Ti6AlGa2N3 in C2/m, No. 12 by DFT-PBEsol → softest optical mode frequency at q = 0 (negative if unstable) 124.4 cm^-1
SrMoF6 in R-3, No. 148 by vdW-DF-C09 → magnetization M 0.25 μ_B/atom
RuAl3 in P63/mmc, No. 194, -2% equibiaxial strain in (11-20) by DFT-PBEsol → density of states within about 0.2 eV of the Fermi energy 0.281 states/eV per atom, energy relative to the unstrained structure 11.62 meV per atom, half-trace of the in-plane stress tensor (compression negative) -6.307 GPa
Pt3S2Te2Se2, two-dimensional crystal, both in-plane lattice constants changed by -1% by PBE0@PBE → ionization potential 5.69 eV
CaMnSb2 in P4/nmm, +3% biaxial strain in the (001) plane by AM05 → magnetization M 0.00 μ_B/atom
CoAg in R-3m, No. 166, under biaxial strain of +1.6% in the (0001) plane, other dimensions fixed by DFT (LDA) → orbital magnetic moment μL of the most magnetic species 0.096 μ_B, energy relative to the unstrained structure 8.830 meV per atom, half-trace of the in-plane stress tensor (compression negative) 6.380 GPa
Au2SiSe3 in Cmc21, No. 36 by DFT-r2SCAN → direction-averaged hole mass mh (harmonic mean) 0.792 m_e
Zn3Pt2Ga4 in C2/m, No. 12 by WC → computed energy band gap 0.00 eV